Calculated properties

According to r2SCAN+rVV10, Pm-3m SrTl (100) grown on I-42m Cu2CdGeTe4 (001) (remark: this method failed a lab check: work of separation) has a work of separation of 1.74 J/m².
At the HSE06 with r2SCAN's spin-orbit shift level, a vertical WSeS/SnS2 heterostructure of monolayers shows a calculated bandgap of SnS2 of 2.457 eV and a calculated bandgap of WSeS of 1.904 eV.
At the r2SCAN with HSE06 band edges level, CoSn2 on an AlN (000-1) substrate (remark: this method failed its lab check) shows a Schottky barrier Φ_n of 3.63 eV and a Schottky barrier Φ_p of 1.97 eV.
At the r2SCAN level, Al2O3 with a largely disordered Zr3Zn overlayer, with 7 interfacial O atoms per nm² (remark: a learned potential made the glass; this method failed its lab check) shows an eWF of 3.617 eV.
At the r2SCAN+rVV10 with HSE06 band edges level, Fm-3m CdF2 (111)/Fm-3m CaF2 (111) (remark: this method missed its lab check) shows a VBO (CdF2 − CaF2) of 0.29 eV.
According to r2SCAN+rVV10 with HSE06 band edges, Fm-3m CoSi2(111) on Pnma SnSe(100) (remark: this method failed a lab check: a barrier's change between two metals on one substrate) has a Schottky barrier Φ_n of 0.66 eV and a Schottky barrier Φ_p of 0.32 eV.
According to r2SCAN+rVV10, I4/mcm TiSb2 (110) grown on Pnma InSbS3 (001) has a shortest nearest-neighbour distance across the interface of 2.40 angstrom and a dipole-induced potential shift at the interface of -0.10 eV.
According to a dielectric-dependent hybrid + SOC, the KTa0.5Nb0.5O3/SrSnO3 heterojunction, coherently strained to (001)-oriented SrSnO3 (remark: this method failed a lab check: barrier for electrons) has a CBO (SrSnO3 − KTa0.5Nb0.5O3) of 0.458 eV.
According to r2SCAN+rVV10, Fm-3m Rh2P (100) grown on Pm-3m Ni3Ge (100) has a work of separation of 4.81 J/m², a shortest nearest-neighbour distance across the interface of 2.47 angstrom and a Φ(Rh2P) − Φ(Ni3Ge) of -0.33 eV.
According to r2SCAN+rVV10, Fm-3m ZrC (100) grown on P6/mmm Li3N (10-10) (remark: this method failed a lab check: work of separation) has a work of separation of 1.05 J/m².
According to r2SCAN+rVV10, a Pt (100) contact to MoTe2 monolayer has a work of adhesion W_adh for rigid separation of 1.692 J/m², an equilibrium interlayer distance d_eq of 2.381 angstrom, a contact work function of 5.813 eV and a shift of the vacuum level caused by the 2D overlayer of -1.393 eV.
At the r2SCAN+rVV10 with HSE06 band edges level, R3m MoS2(0001) on P63/mmc Na3P(0001) shows a VBO (MoS2 − Na3P) of -0.71 eV and a CBO (MoS2 − Na3P) of -0.46 eV.
According to r2SCAN with HSE06's opening, an a-SiO2/largely crystalline HfO2 stack with a dipole layer of 75% Gd/25% Ba oxide (remark: a learned potential made the glass; 4f levels left out) has a calculated band gap E_g of the slab of 4.950 eV.
At the r2SCAN with HSE06 band edges level, TiCr2 on a Si (110) substrate (remark: this method failed its lab check) shows a Schottky barrier Φ_n of 0.42 eV and a Schottky barrier Φ_p of 0.70 eV.
According to r2SCAN with HSE06 band edges, Nb3Au2 on a c-BN (001) substrate (remark: this method failed its lab check) has a Schottky barrier Φ_n of 3.33 eV and a Schottky barrier Φ_p of 2.45 eV.
At the r2SCAN+rVV10 level, the interface between Co (0001) and Al-terminated LiAlO2 (101) shows an interlayer distance at the interface of 1.59 angstrom.